| compound | case | functional | remark | bond dissociation energy at 0 K [eV] |
|---|---|---|---|---|
| gas-phase Mo(CO)3(NH3) fragmentation yielding Mo(CO)2(NH3) and CO | - | B2GP-PLYP-D3(BJ)//ωB97X-D3(BJ) | not checked against measurements; a ground state's spin is unsure | 2.69 |
| gas-phase dissociation MoO(acac)2 → Mo(acac)2 + O | acac: acetylacetonato | PBE0-D3(BJ)//ωB97X-D3(BJ) | not checked against measurements | 5.70 |
| gas-phase dissociation SiEt(OMe)2 → SiEt(OMe) + OCH3 | - | B2GP-PLYP-D3(BJ)//ωB97X-D3(BJ) | not checked against measurements | 3.40 |
| gas-phase dissociation Nb(vinyl)F4 → NbF4 + C2H3 | - | PBE0-D3(BJ)//ωB97X-D3(BJ) | not checked against measurements | 2.65 |
| gas-phase atomization of CdS to Cd + S | - | PBE0-D3(BJ)//ωB97X-D3(BJ) | not checked against measurements | 1.07 |
| reaction CH2FCHF2(g) → CH2FCF2(g) + H(g) | parent molecule: 1,1,2-trifluoroethane | PBE0-D3(BJ)//ωB97X-D3(BJ) | not checked against measurements | 4.09 |
| gas-phase dissociation GeH2(NMe2) → GeH2 + NMe2 | - | CCSD(T)//ωB97X-D3(BJ) | not checked against measurements | 2.13 |
| the gas-phase dissociation InMe(iBu) → InMe + iBu | - | B2GP-PLYP-D3(BJ)//ωB97X-D3(BJ) | not checked against measurements | 0.92 |